Calculated properties

NiAu2 (I4/mmm), (110) surface, 6.0 Å film | DFT (LDA) (remark: doubtful) | DOS within ~0.2 eV of E_F: 1.519 states/eV per atom
Zr₄NiBi₂ (I4/mcm, No. 140), (101) slab, 6.9 Å film | DFT (r2SCAN) | DOS within ~0.2 eV of E_F: 0.982 states/eV per atom
Ti6RuFe (I4/mmm) | N12 | DOS within ~0.2 eV of E_F: 1.239 states/eV per atom
BaSr₂In₃ (P4/mmm, No. 123) | hybrid DFT (HSE06) | DOS within ~0.2 eV of E_F: 0.549 states/eV per atom
α-CV₂, (110) slab, 10.6 Å film | DFT (r2SCAN) | DOS within ~0.2 eV of E_F: 0.748 states/eV per atom
CaAu4Cd2 (I4/mmm), (100) surface, 7.1 Å film | r2SCAN+SOC (remark: doubtful) | DOS within ~0.2 eV of E_F: 0.341 states/eV per atom
C40 titanium disilicide, (0001) slab, 8.7 Å film | DFT (r2SCAN) | DOS within ~0.2 eV of E_F: 0.436 states/eV per atom
HfZr₅N₅ (C2/m, No. 12), (100) slab, 9.6 Å film | DFT (r2SCAN) (remark: doubtful) | DOS within ~0.2 eV of E_F: 0.458 states/eV per atom
BaPdIn (C2/m, No. 12), (010) slab, 4.7 Å film | DFT-PBEsol | DOS within ~0.2 eV of E_F: 0.624 states/eV per atom
SrPdNiGa5 (Imm2) | HSE12s | DOS within ~0.2 eV of E_F: 0.237 states/eV per atom
Rh₄CoNi₅ (C2/m, No. 12), (100) slab, 12.8 Å film | hybrid DFT (HSE06) (remark: doubtful: the run may have ended in a false, metastable or unconverged electronic or spin state) | DOS within ~0.2 eV of E_F: 0.367 states/eV per atom | spin polarization near the Fermi level: -33.74 %
Fe4Pt5 (I4/mmm), (110) surface, 17.0 Å film | DFT (r2SCAN) | DOS within ~0.2 eV of E_F: 0.762 states/eV per atom | spin polarization near the Fermi level: -51.79 % | maximum atom-resolved spin moment: 3.452 Bohr magnetons